| formula | symmetry | system | theory | result |
|---|---|---|---|---|
| NbMnN | I41md | +2% biaxial strain in the (001) plane, other dimensions held | GGA-PBEsol | mean nearest-neighbour (NN) spacing 2.008 Å; smallest first-neighbour distance of niobium 2.113 Å; maximum first-shell Nb–neighbour separation r_max 2.123 Å |
| ZrSnS2Se2 | - | 2D form, +2.4% biaxial strain in its plane | GGA-PBE | mean nearest-neighbour (NN) spacing 2.658 Å; thickness between the outermost atoms 3.211 Å; smallest first-neighbour distance of zirconium 2.628 Å; maximum first-shell Zr–neighbour separation r_max 2.720 Å |
| baddeleyite-type titanium dioxide | P21/c | -1.5% biaxial strain in the (010) plane, other dimensions held | GGA-PBEsol | mean nearest-neighbour (NN) spacing 1.918 Å; smallest first-neighbour distance of titanium 1.880 Å; maximum first-shell Ti–neighbour separation r_max 2.120 Å |
| InLiTe | Pnma | on the lattice of NaLiTe | GGA-PBEsol | mean nearest-neighbour (NN) spacing 2.892 Å; mean bond length between the In site and its 16 nearest neighbours 3.522 Å |
| TiZr2O6 | I4/mmm | on the lattice of HfZr2O6 | GGA-PBEsol | mean nearest-neighbour (NN) spacing 2.177 Å; mean bond length between the Ti site and its 8 nearest neighbours 2.155 Å |
| tetragonal SZO | - | +2.4% biaxial strain in the (001) plane, other dimensions held | GGA-PBEsol | mean nearest-neighbour (NN) spacing 2.214 Å; smallest first-neighbour distance of strontium 2.652 Å; maximum first-shell Sr–neighbour separation r_max 2.941 Å |
| CdHfAs2O8 | I-4m2 | -2.4% biaxial strain in the (001) plane, other dimensions held | GGA-PBEsol | mean nearest-neighbour (NN) spacing 1.770 Å; smallest first-neighbour distance of oxygen 1.694 Å; maximum first-shell O–neighbour separation r_max 1.700 Å |
| Cd2HgZnS4 | P3m1 | -3% uniaxial strain along [11-20], other dimensions held | GGA-PBEsol | mean nearest-neighbour (NN) spacing 2.428 Å; smallest first-neighbour distance of cadmium 2.483 Å; maximum first-shell Cd–neighbour separation r_max 2.500 Å |